DFT results

Q: What does rSCAN give for ordered Sn0.25Ge0.75Se (#47)?
A: The ΔHf is -0.20 eV/atom.

Q: What does DFT (r2SCAN) give for Nb4CdC2As (#187)?
A: The ΔHf is -0.61 eV/atom.

Q: What does optB88-vdW give for NiAg5 (#65) (remark: doubtful: it includes the strain energy of another functional's geometry)?
A: The ΔHf is 0.14 eV/atom.

Task: estimate the DFT (PBEsol) result for HgCd4S2Te3 (#160).
Answer: ΔHf -0.38 eV/atom

Task: estimate the mBEEF result for Rh3Zn2Sb (#164) (remark: doubtful: it includes the strain energy of another functional's geometry).
Answer: ΔHf -0.50 eV/atom

Task: estimate the SevenNet-0 (machine-learned potential) result for ordered Ge0.6Si0.4 (#74).
Answer: ΔHf -0.02 eV/atom

Q: What does MACE-MPA-0+D3(BJ) (machine-learned potential) give for Ag2ZnSnSe3Te (#8)?
A: The ΔHf is -0.27 eV/atom.

Q: What does revTPSS give for Hf3Sc3Rh4In6 (#38) (remark: doubtful: it includes the strain energy of another functional's geometry)?
A: The ΔHf is -0.63 eV/atom.

Q: What does MACE-MPA-0 (machine-learned potential) give for Li2GeO3 (#44)?
A: The ΔHf is -2.07 eV/atom.

Q: What does RPA@r²SCAN give for Mo2PtS6 (#164)?
A: The ΔHf is -0.60 eV/atom.

Q: What does optPBE-vdW give for Ni2Cu5 (#166)?
A: The ΔHf is 0.01 eV/atom.

Q: What does r²SCAN-L give for Hg2Sn2TeSSe2 (Cm) (remark: doubtful: it includes the strain energy of another functional's geometry)?
A: The ΔHf is -0.18 eV/atom.

Q: What does rev-vdW-DF2 give for Tl2Sc2As2O (I4/mmm)?
A: The ΔHf is -1.28 eV/atom.

Q: What does MACE-MPA-0+D3(BJ) (machine-learned potential) give for Cs2Sn2STe2 (#12)?
A: The ΔHf is -0.70 eV/atom.

Q: What does DFT (PBEsol) give for Cd3STe2 (Imm2)?
A: The ΔHf is -0.44 eV/atom.

Task: estimate the vdW-DF-cx result for TiNi5 (C2/m) (remark: doubtful: it includes the strain energy of another functional's geometry).
Answer: ΔHf -0.32 eV/atom

Q: What does BEEF-vdW give for Co6NbSi4 (#187) (remark: doubtful: it includes the strain energy of another functional's geometry)?
A: The ΔHf is -0.46 eV/atom.

Q: What does DFT (r2SCAN) give for Zr3Co2Cu (Cmmm)?
A: The ΔHf is -0.16 eV/atom.

Task: estimate the PET-OMat-S (machine-learned potential) result for LaCo2GeSb (#129).
Answer: ΔHf -0.55 eV/atom

Task: estimate the DFT (r2SCAN) result for Ta4Si3P (R-3m).
Answer: ΔHf -0.17 eV/atom

Task: estimate the DFT (PBEsol) result for OsIn2 (#70).
Answer: ΔHf 0.34 eV/atom

Task: estimate the DFT (r2SCAN) result for TiVMo2O6 (#146) (remark: doubtful: the run may have ended in a false, metastable or unconverged electronic or spin state).
Answer: ΔHf -2.27 eV/atom

Task: estimate the PET-OMat-S (machine-learned potential) result for Mg2Zn5S5Se2 (Cm).
Answer: ΔHf -0.95 eV/atom

Task: estimate the DFT (r2SCAN) result for Sb2S2Se (#109) (remark: doubtful: it includes the strain energy of another functional's geometry).
Answer: ΔHf -0.13 eV/atom

Task: estimate the DFT (r2SCAN) result for Cd3Mg2Cu2As4 (#164).
Answer: ΔHf -0.20 eV/atom

Q: What does MACE-MPA-0 (machine-learned potential) give for FeGa6Ge2 (P-62m)?
A: The ΔHf is 0.00 eV/atom.

Task: estimate the PET-OMat-S (machine-learned potential) result for KNaPH (P3m1).
Answer: ΔHf -0.34 eV/atom

Task: estimate the DFT (PBEsol) result for PtAgF6 (#12).
Answer: ΔHf -1.26 eV/atom

Q: What does DFT (r2SCAN) give for Sc5Sn4 (#12)?
A: The ΔHf is -0.65 eV/atom.

Q: What does DFT (PBEsol) give for Cs2SiF6 (#225)?
A: The ΔHf is -3.22 eV/atom.
In the lab, it shows a formation enthalpy of -2801 kJ/mol (298 K).

Task: estimate the hybrid DFT (HSE06) result for Hf2Al2C (#166).
Answer: ΔHf -0.52 eV/atom

Q: What does DFT (r2SCAN) give for Mn4CoAl5 (#123)?
A: The ΔHf is -0.37 eV/atom.